Computed values

* PdSn2O6 (P42/mnm): DD-r²SCANH with spin-orbit coupling calculated bandgap 2.67 eV
* MgGe4Se5 (R3m): HSE06 hybrid DFT calculated bandgap 0.64 eV
* CdIn5O8 (F-43m): r²SCAN+rVV10 calculated bandgap 0.00 eV
* La2Hf2O5S2 (I4/mmm): DD-r²SCANH with spin-orbit coupling calculated bandgap 3.90 eV
* LiVS2 (R-3m): r²SCAN+rVV10 calculated bandgap 0.16 eV
* GdLu3O6 (Pm): HSE06 hybrid DFT calculated bandgap 5.34 eV
* ScHf2Pt3SnGeBi (Imm2): r2SCAN meta-GGA calculated bandgap 0.78 eV
* LaTaO4 (Pca21): r2SCAN meta-GGA calculated bandgap 3.93 eV
* Mg2ZnN2 (Ibca): HSE06 hybrid DFT calculated bandgap 2.06 eV
* Ta8MoGa2Sn (Cccm): DFT (PBEsol) calculated bandgap 0.00 eV
* Au3TaTe4 (P-43m): HSE06 hybrid DFT calculated bandgap 1.75 eV
* Tl2MgNiGaAl9F36 (P-1): HSE06 hybrid DFT calculated bandgap 6.51 eV